Calculated properties

r2SCAN+rVV10 run on Mo2BiO7 [Pnma, no. 62] finished: density = 6.29 g/cm³, energy above competing phases = -2 meV/atom, cohesive energy = 5.43 eV/atom, states at Fermi level = 0.12 per eV per atom
r2SCAN+rVV10 run on AlMn3As3 [Cmcm, no. 63] finished: density = 5.63 g/cm³, energy above competing phases = 343 meV/atom, cohesive energy = 3.45 eV/atom, states at Fermi level = 0.40 per eV per atom
r2SCAN run on Cu2Ni3W [P-3m1, no. 164] finished: net magnetic moment = 0.00 μB/atom
r2SCAN+U run on Fe12NaCs3O20 [Fm-3, no. 202] finished: density = 3.96 g/cm³, energy above competing phases = 102 meV/atom